monoclinic Ba2PdIrO6 (C2/m) | r²SCAN | electron occupation of the 5p subshell per barium atom: 5.9 | band center ε_5p − E_VBM of occupied Ba states: -12.14 eV | electron occupation of the 4d subshell per palladium atom: 8.0 | band center ε_4d − E_VBM of occupied Pd states: -4.63 eV | electron occupation of the 5d subshell per iridium atom: 6.6 | band center ε_5d − E_VBM of occupied Ir states: -3.78 eV
tetragonal CsLaSe4 (P4/nbm) | r2SCAN+rVV10 shifted to the HSE06 gap | ordinary refractive index at 589 nm: 2.88 | n (E ∥ c, λ = 589 nm): 2.33